Computed values

CaPdAg2 (Cmcm) | DFT-r2SCAN | average volume of calcium atoms by Bader partitioning: 14.1 Å^3 | average volume of palladium atoms by Bader partitioning: 21.8 Å^3 | average volume of silver atoms by Bader partitioning: 23.0 Å^3
Y2RuIr (Fm-3m) | DFT-r2SCAN | average volume of yttrium atoms by Bader partitioning: 13.9 Å^3 | average volume of ruthenium atoms by Bader partitioning: 23.6 Å^3 | average volume of iridium atoms by Bader partitioning: 27.3 Å^3
HfAuGa (P-6m2) | DFT-r2SCAN | average volume of hafnium atoms by Bader partitioning: 14.5 Å^3 | average volume of gold atoms by Bader partitioning: 23.8 Å^3 | average volume of gallium atoms by Bader partitioning: 16.1 Å^3
Cs2Ti5O11 (cesium pentatitanate) (C2/m, no. 12) | DFT-r2SCAN | average volume of cesium atoms by Bader partitioning: 34.7 Å^3 | average volume of titanium atoms by Bader partitioning: 7.1 Å^3 | average volume of oxygen atoms by Bader partitioning: 14.7 Å^3
SrAg4Bi (F-43m, no. 216) | DFT-r2SCAN | average volume of strontium atoms by Bader partitioning: 18.6 Å^3 | average volume of silver atoms by Bader partitioning: 21.0 Å^3 | average volume of bismuth atoms by Bader partitioning: 31.9 Å^3
Y3TaO7 (P1, no. 1) | DFT-r2SCAN | average volume of yttrium atoms by Bader partitioning: 12.7 Å^3 | average volume of tantalum atoms by Bader partitioning: 9.7 Å^3 | average volume of oxygen atoms by Bader partitioning: 14.5 Å^3
KTi2H2F11 (P-1, no. 2) | DFT-r2SCAN | average volume of potassium atoms by Bader partitioning: 19.4 Å^3 | average volume of titanium atoms by Bader partitioning: 6.6 Å^3 | average volume of hydrogen atoms by Bader partitioning: 1.1 Å^3 | average volume of fluorine atoms by Bader partitioning: 16.3 Å^3
Zr4AlC2S (P-6m2, no. 187) | DFT-r2SCAN | average volume of zirconium atoms by Bader partitioning: 13.6 Å^3 | average volume of aluminum atoms by Bader partitioning: 26.4 Å^3 | average volume of carbon atoms by Bader partitioning: 14.9 Å^3 | average volume of sulfur atoms by Bader partitioning: 21.0 Å^3
Sr3CaNp2N6 (C2/m, no. 12) | DFT-r2SCAN | average volume of strontium atoms by Bader partitioning: 17.4 Å^3 | average volume of calcium atoms by Bader partitioning: 12.4 Å^3 | average volume of neptunium atoms by Bader partitioning: 16.9 Å^3 | average volume of nitrogen atoms by Bader partitioning: 16.5 Å^3
CaPt2In7 (I4/mmm, no. 139) | DFT-r2SCAN | average volume of calcium atoms by Bader partitioning: 14.6 Å^3 | average volume of platinum atoms by Bader partitioning: 25.5 Å^3 | average volume of indium atoms by Bader partitioning: 24.5 Å^3
FeRhSi (P4/nmm, no. 129) | DFT-r2SCAN | average volume of iron atoms by Bader partitioning: 10.5 Å^3 | average volume of rhodium atoms by Bader partitioning: 16.3 Å^3 | average volume of silicon atoms by Bader partitioning: 11.2 Å^3
K2ZnGeS4 (I-4, no. 82) | r²SCAN+rVV10 | average volume of potassium atoms by Bader partitioning: 21.1 Å^3 | average volume of zinc atoms by Bader partitioning: 13.9 Å^3 | average volume of germanium atoms by Bader partitioning: 13.2 Å^3 | average volume of sulfur atoms by Bader partitioning: 31.7 Å^3